Simulation summary

Q: What does RPBE+D3(BJ) give for the mercury(II) telluride (1 1 0) surface [F-43m, No. 216] (14.1 Å thick layer)?
A: The computed minimum direct energy gap is 0.363 eV.
When bulk HgTe (zincblende, F-43m) is measured, the band gap is 0.0 eV (298 K, zero-gap, direct).

Task: estimate the DFT (LDA) result for MoSeTe [P6_3mc, No. 186].
Answer: mean atomic volume 22.0 Å^3/atom

Q: What does DFT-PBE give for BaSrCu4O4 [I-4m2]?
A: The ΔHf is -1.37 eV/atom.

Q: What does DFT-PBEsol give for ordered Ge1.5Sn1.5N4 [Pm, No. 6] (remark: doubtful)?
A: The directional harmonic mean hole mass ⟨1/mh*⟩⁻¹ is 1.595 m_0.

Task: estimate the MACE-MPA-0 (machine-learned potential) result for a B_Si center (next to 4 Si) in ordered Sn0.25Si0.75 [P-3m1, No. 164] (substitution level 1/24).
Answer: ΔE_sub 1.19 eV

Task: estimate the SevenNet-l3i5 (machine-learned potential) result for B4PN3 [P-43m, No. 215].
Answer: mean atomic volume 7.0 Å^3/atom

Q: What does DFT-HSE06 give for a neutral Va_Se center (next to 3 Sn) in a sheet of HfSn2S4Se2 (periodic cell with 27 atoms) (remark: doubtful)?
A: The valence band maximum below the vacuum level is 6.27 eV.

Task: estimate the DFT-PBEsol result for a Cl_S center (next to 1 Cd, 2 Mg and 1 Zn) in MgCd2ZnS4 [Pm, No. 6] (6.25% chlorine, -1.2% biaxial epitaxial strain on (001), i.e. {10-10} referred to the hexagonal parent cell).
Answer: lattice parameter a 6.464 Å, unit-cell parameter b 3.950 Å, cell parameter along the c axis 7.193 Å, average nearest-neighbor distance at the 4-coordinate dopant site 2.737 Å and atomic volume change ΔΩ/Ω0 2.099 %